Computed values

## NbSeSH [R3m]
HSE06+D3 results
a: 3.343 angstrom
lattice parameter c: 19.37 angstrom
mass density: 5.447 g/cm³
mean NN distance: 2.232 angstrom
shortest S–X distance (X in the first shell): 2.498 angstrom
longest S–X distance (X = first-shell neighbor): 2.549 angstrom

## Zr2BN [Cmcm]
AM05 results
theoretical E_g: 0.00 eV

## Mg2V2O7 [C2/m]
PBEsol results
formation energy per atom: -2.63 eV per atom
lab value: Mg2V2O7 (phase not stated): formation enthalpy -2836 kJ/mol (298 K)

## LaAu2Li2 [No. 139], -0.8% biaxial strain parallel to (001)
HSE06 results
theoretical E_g: 0.00 eV

## HfZr2S6 [No. 162]
rev-vdW-DF2 results
cell volume per atom: 22.2 Å^3/atom

## 21H-SiC [P3m1], +3% biaxial strain in the (0001) plane
EDIP (force field) results
strain energy: 28.28 meV/atom
mean biaxial stress (tension positive): 14.05 GPa

## ZrMoN2 [P4/mmm]
AM05 results
remark: doubtful
⟨v_F⟩: 5.055 10⁵ m/s

## Sc3RuIr2Al3 [No. 189], uniaxial strain ε = -1.2% along [0001]
r²SCAN results
strain energy: 0.868 meV/atom
σ_uniaxial (tensile > 0): -1.302 GPa